{"formula": "Fd-3m Si(100) on Cmcm InPO4(011)", "xc": "r²SCAN+rVV10", "work of separation (WoS) [J/m2]": 1.98, "shortest interfacial contact distance [Å]": 1.68, "interface dipole barrier [eV]": -1.16}
{"formula": "TbHg(100) on SrO(100)", "xc": "r²SCAN+rVV10", "remark": "this method failed a lab check: work of separation", "work of separation (WoS) [J/m2]": 1.64}
{"formula": "(1 2 1)-oriented Sc₃P surface", "sg": "Pnma, orthorhombic", "xc": "r2SCAN", "vacuum work function [eV]": 2.88}
{"formula": "P63/mmc Zn(0001) on Pm-3m NbRh3(111)", "xc": "r²SCAN+rVV10", "work of separation (WoS) [J/m2]": 4.00, "shortest interfacial contact distance [Å]": 2.59, "contact potential [eV]": -0.634}
{"formula": "Lu/InAs(001) stack", "xc": "r2SCAN", "interfacial energy σ [J/m2]": -2.66}
{"formula": "Ga0.875In0.125N/GaN heterostructure on a (0001) Ga0.875In0.125N substrate", "xc": "HSE06+SOC", "conduction band lineup (GaN measured from Ga0.875In0.125N) [eV]": 0.291, "calculated bandgap of Ga0.875In0.125N [eV]": 2.69, "calculated bandgap of GaN [eV]": 3.04}
{"formula": "Ba₃SnO(110) on ZrB₂(101̄1)", "xc": "r²SCAN+rVV10", "work of separation (WoS) [J/m2]": 1.13, "shortest interfacial contact distance [Å]": 2.76, "contact potential [eV]": -2.45}
{"formula": "KNbO3/PbTiO3 on KNbO3(001)", "xc": "a dielectric-dependent hybrid+SOC", "remark": "this method failed a lab check: barrier for electrons", "conduction band lineup (PbTiO₃ measured from KNbO₃) [eV]": 0.469}